With PBE0-D3(BJ)//ωB97X-D3(BJ), we obtain for the gas-phase dissociative ionization e⁻ + GaCl2(OMe) → GaCl(OMe) + Cl⁺ + 2 e⁻ (remark: not checked against measurements) a 0 K thermochemical threshold energy of 17.11 eV.
Calculations on the gas-phase EI fragmentation CrOCl₂ + e⁻ → [CrCl₂]⁺ + O + 2e⁻ with B2GP-PLYP-D3(BJ)//ωB97X-D3(BJ) (remark: not checked against measurements; spin-contaminated) yield a 0 K thermochemical threshold energy of 14.45 eV.
Calculations on the gas-phase ion-pair formation e⁻ + ZnH(SiMe3) → Zn(SiMe3)⁺ + H⁻ + e⁻ with CCSD(T)//ωB97X-D3(BJ) (remark: not checked against measurements) yield a 0 K thermochemical threshold energy of 8.45 eV.
With PBE0-D3(BJ)//ωB97X-D3(BJ), we obtain for the gas-phase dissociative ionization e⁻ + CH3CO → CH2=C=O⁺ + H + 2 e⁻ (parent molecule: acetyl radical) (remark: not checked against measurements) a 0 K thermochemical threshold energy of 11.31 eV.
With CCSD(T)//ωB97X-D3(BJ), we obtain for the gas-phase electron-impact dissociative ionization IrH + e⁻ → H⁺ + Ir + 2e⁻ (remark: not checked against measurements; includes a large, rough spin-orbit shift) a 0 K thermochemical threshold energy of 16.66 eV.
With B2GP-PLYP-D3(BJ)//ωB97X-D3(BJ), we obtain for the gas-phase EI fragmentation FSO₃H + e⁻ → [SO₂(OH)]⁺ + F + 2e⁻ (parent molecule: fluorosulfonic acid) (remark: not checked against measurements) a 0 K thermochemical threshold energy of 13.97 eV.
Calculations on the gas-phase dissociative electron attachment e⁻ + Fe(CO)4(NCMe) → Fe(CO)4⁻ + MeCN (NCMe: acetonitrile) with B2GP-PLYP-D3(BJ)//ωB97X-D3(BJ) (remark: not checked against measurements; the double hybrid and the other functionals disagree; spin-contaminated) yield a 0 K thermochemical threshold energy of 0.33 eV.
Calculations on the negative-ion formation pathway Rh(OH) + e⁻ → OH⁻ + Rh in the gas phase with ωB97M-V//ωB97X-D3(BJ) (remark: not checked against measurements; a ground state's spin is unsure; an atom's spin-orbit lowering may be too small) yield a 0 K thermochemical threshold energy of 1.51 eV.
Calculations on dissociative electron capture by gaseous SiHClBrI to give SiHClI + Br⁻ with r2SCAN-D4//ωB97X-D3(BJ) (remark: not checked against measurements) yield a 0 K thermochemical threshold energy of 0.44 eV.
With B2GP-PLYP-D3(BJ)//ωB97X-D3(BJ), we obtain for the gas-phase dissociative electron attachment e⁻ + Zr(NMe2)(OH) → Zr(OH) + NMe2⁻ (remark: not checked against measurements; a ground state's spin is unsure; spin-contaminated) a 0 K thermochemical threshold energy of 3.36 eV.
Calculations on the gas-phase dissociative ionization e⁻ + Nb(NtBu)Br2 → NbBr2⁺ + NtBu + 2 e⁻ with r2SCAN-D4//ωB97X-D3(BJ) (remark: not checked against measurements) yield a 0 K thermochemical threshold energy of 13.14 eV.
With ωB97M-V//ωB97X-D3(BJ), we obtain for dissociative ionization of gaseous MoOCl₄ into MoCl₄ + O⁺ + 2 e⁻ by electron impact (remark: not checked against measurements) a 0 K thermochemical threshold energy of 18.12 eV.